With DFT-r2SCAN, we obtain for the (001) surface of orthorhombic ordered TlSe0.5S0.5 (#69) (remark: may be polar) a specific surface energy of 0.5 J m⁻².

Calculations on Zr6ZnGa (Fm-3m) with DFT-r2SCAN yield a net magnetization of 0.0 Bohr magnetons per atom.

With DFT-r2SCAN, we obtain for trigonal MnO36Zn35 (#156) a smallest principal value of the conduction-band effective mass tensor of 0.20 m0, an electron effective mass in the heaviest direction of 0.20 m0, a splitting between the lowest and next conduction bands at the conduction band minimum of 2.67 eV, a minimum energy separation to the next conduction band for states near the CBM of 2.25 eV, an energy separation between the CBM and the opposite-spin conduction band edge of 0.04 eV and a hole effective mass in the lightest direction of 6.57 m0.

Calculations on tetragonal Ag2CdSnTe4 (#82) with DFT-r2SCAN yield an electronic contribution to the dielectric constant from r2SCAN of 11.26.

With DD-RSH-CAM with spin-orbit coupling, we obtain for thortveitite-type Ge2O7Sc2 a calculated excess of the smallest direct bandgap over the fundamental bandgap at the DD-RSH-CAM level of 0.02 eV.

With DFT-r2SCAN, we obtain for kingstonite (Rh3S4) (C2/m) a formation energy per atom of -0.6 eV atom⁻¹. As measured, it has a formation enthalpy of -357.7 kJ/mol (298 K).

With r²SCAN+rVV10, we obtain for tetragonal InTcZr2 (#123) a net magnetization of 0.0 Bohr magnetons per atom.

Calculations on orthorhombic CuGe2La (#63) with r²SCAN+rVV10 yield an atomic volume of 20 Å3/atom.